Calculated properties

formula	symmetry	case	theory	result
Ag2Cu4Al	R3m	Ni atom occupying a Cu lattice site (Ni_Cu) (site 3 of 4), x_Ni = 6.25%	GGA-PBEsol	lattice parameter a 2.724 Å; unit-cell edge length c 44.20 Å; avg. dopant–NN distance (12 neighbors) 2.652 Å; change in average atomic volume -0.319 %
MnNi4Ge(100) slab	C2/m	7.5 Å slab	HSEsol	magnetic moment per atom 1.1 μB/atom
HfRuSi	Pnma	-	GGA-PBEsol	Debye temperature (elastic) 380.7 K
LaRhSi2	Cmcm	(001) surface, 4.2 Å film	HSE	density of electronic states g(E) within roughly 0.2 eV on either side of the Fermi level 0.643 states/eV per atom
Mg3ScAlSiO8	Cm	-	MACE-MPA-0+D3(BJ) (machine-learned potential)	volume per atom 10 Å3/atom
PtNiZn3(010) slab	C2/c	13.6 Å slab	HSE12	calculated energy gap 0.0 eV
ZnPbF6(11-20) slab	R-3	13.1 Å slab	HISS+SOC	ionization energy 11.6 eV
silica (SiO2)	Ibam	Ir atom occupying a Si lattice site (Ir_Si) (site 1 of 2), x_Ir = 16.7%	GGA-PBEsol	cell spin magnetic moment 1 μ_B; maximum site-projected spin moment 0.439 μ_B
CaMg2Rh	Cmcm	neutral missing Ca atom (v_Ca), periodic cell with 32 atoms	r²SCAN	density of electronic states g(E) within roughly 0.4 eV on either side of the Fermi level 0.448 states/eV per atom
B2 cobalt aluminide	-	Pt atom occupying a Co lattice site (Pt_Co), on 1 of 16 sublattice sites	GGA-PBEsol	substitution energy E_sub -0.4 eV
V5Mo4Rh(101) slab	P4/mmm	5.9 Å slab	r²SCAN+SOC	γ_surf 3.2 J m-2
CuIn5(100) slab	I4/mcm	10.4 Å slab	GAM	density of electronic states g(E) within roughly 0.2 eV on either side of the Fermi level 0.440 states/eV per atom